Calculated properties

Crystal, Symmetry, Theory, Remark, Formation energy from the elements [eV atom⁻¹]
Ga₅N₂P₂As, "R3m, no. 160", r²SCAN, -, -0.26
Nb₄TeS₇, "P3m1, no. 156", rVV10, -, -1.04
KSrMgIn, "F-43m, no. 216", vdW-DF-cx, doubtful: it includes the strain energy of another functional's geometry, -0.08
V₄CrFe₃, "C2, no. 5", HSE, -, 0.47
Ca2Au3Si, Pmm2, vdW-DF-cx, doubtful: it includes the strain energy of another functional's geometry, -0.67
TiW, Pmm2, MS-PBEl, doubtful: it includes the strain energy of another functional's geometry, 0.05
Ta6ZnGa2Al3, C2, r²SCAN, -, -0.22
ZrTi5O6, P-62m, rSCAN, doubtful: it includes the strain energy of another functional's geometry, -2.85